ordered Ba₀.₅Ca₀.₅Zn (Pmmn) | DFT (r2SCAN) | atomic volume 32.5 Å³ per atom
BaAu2 (Fm-3m) | r²SCAN+rVV10 | density 8.50 g/cm³ | decomposition energy (negative if stable) 439 meV/atom | energy of cohesion 3.62 eV atom⁻¹ | D(E_F) 0.05 per eV per atom
Ba₂RhNbSe₆ (P3̄m1) | r²SCAN+rVV10 | calculated E_g (direct) 0.36 eV
CaFe₂PtO₆ (Pbca) | DFT (r2SCAN) | net magnetic moment μ 0.00 μB/atom
BiMoI₄Br₂ (C2) | r²SCAN+rVV10 | formation enthalpy -0.49 eV atom⁻¹
ordered Mg₀.₅Cd₀.₅Se (P3m1) | HSEsol | calculated E_g (direct) 2.27 eV | density 4.54 g/cm³ | decomposition energy (negative if stable) 15 meV/atom
Li₂AgSn (Fm3̄m) | DFT (r2SCAN) | density 5.87 g/cm³ | decomposition energy (negative if stable) 88 meV/atom | energy of cohesion 2.61 eV atom⁻¹ | D(E_F) 0.28 per eV per atom
Cs2AgMoCl6 (Fm-3m) | DFT (r2SCAN) | density 4.04 g/cm³ | decomposition energy (negative if stable) -11 meV/atom | energy of cohesion 3.37 eV atom⁻¹
BiAlO₃ (R3m) | DFT (r2SCAN) | shear modulus G 65 GPa | E 168 GPa
LiLuSiSe4 (Pmn21) | hybrid DFT (HSE06) | calculated E_g (direct) 1.88 eV
Ca₃LaSbTe₃ (Pmma) | DFT (r2SCAN) | net magnetic moment μ 0.00 μB/atom
Li₄OsIr (P6₃/mmc) | DFT (r2SCAN) | shear modulus G 23 GPa | E 63 GPa
ThOF2 (P63/mmc) | hybrid DFT (HSE06) | calculated E_g (direct) 7.16 eV
BaGeF6 (R-3m) | hybrid DFT (HSE06) | calculated energy gap 8.63 eV
RbNiO₂ (C2/m) | r²SCAN+rVV10 (remark: the magnetic order is undecided) | largest local moment 0.71 μB | μ_0M 0.16 T
AgPaO₃ (I4₁/amd) | DFT (PBE) | calculated E_g (direct) 1.18 eV
cesium tin triiodide (C2/m) | r²SCAN+rVV10 | formation enthalpy -1.03 eV atom⁻¹
NaCl-type thulium nitride | hybrid DFT (HSE06) (remark: 4f levels left out) | calculated energy gap 1.02 eV
CsCuCrSe3 (Cmcm) | DFT (r2SCAN) (remark: the magnetic order is undecided) | largest local moment 2.93 μB | μ_0M 0.18 T | abs((N_↑ − N_↓)/(N_↑ + N_↓)) at E_F 66 % | ferromagnetic stabilization energy relative to the lowest competing magnetic order 2 meV per magnetic atom
Cs₂TlCuF₆ (Cmmm) | r²SCAN+rVV10 | density 6.03 g/cm³ | energy of cohesion 3.78 eV atom⁻¹
NaGdO₂ (R3̄m) | DFT (r2SCAN) | calculated E_g (direct) 4.62 eV
LiNiMn₂F₇ (P1̄) | hybrid DFT (HSE06) | largest local moment 4.23 μB | μ_0M 0.70 T | ferromagnetic stabilization energy relative to the lowest competing magnetic order -18 meV per magnetic atom
Ti₆WSi (Pm3̄) | DFT (r2SCAN) | formation enthalpy -0.18 eV atom⁻¹
γ-lithium iron(III) oxide | DFT (r2SCAN) | largest local moment 3.84 μB | μ_0M 0.00 T | ferromagnetic stabilization energy relative to the lowest competing magnetic order -234.2 meV per magnetic atom; vs expt.: ordered moment = 4.5 μB (tetragonal, for Fe, 77 K)